Simulation summary

* Ga1 Sc3, (10-10)-oriented film, t ≈ 11 Å, outermost Sc atoms replaced with Fe: PBEsol mean distance to the nearest neighbour 2.664 Å, height between the outermost atoms 7.559 Å, distance from a replaced site to the nearest atom of the rest of the film 2.489 Å
* Ba1 Cr1 Cu1 Te3 (P21/m), (010) surface plane, 6.3 Å thick: PBEsol largest spin moment on one atom 3.212 μB
* GdSI (Pmmn), sheet, 1 layer: rVV10 hole mass (harmonic mean over directions) 0.429 m_e, largest spin moment on one atom 6.927 μB
* Ca2MnPd9 (P4/mmm), neutral Pd vacancy (site 3 of 4), 24-atom cell, from the pure elements: PBEsol formation energy 1.19 eV
* AgGa2AsSe2 (I-4m2), (100) surface, 8.0 Å film: vdW-DF3-opt2 work function 4.78 eV
* Sc6Cu5Zn (Cmmm): PBEsol (remark: without LO-TO splitting) highest zone-center phonon frequency 243 cm-1
* Co1 In1 Ni2 Sb1 (P-6m2): LDA density of states within about 0.4 eV of the Fermi level 0.832 states/eV per atom
* C1 Hf1 N2 Zr2 (I4/mmm): r2SCAN-L (remark: doubtful: it includes the strain energy of another functional's geometry) formation energy -1.66 eV/atom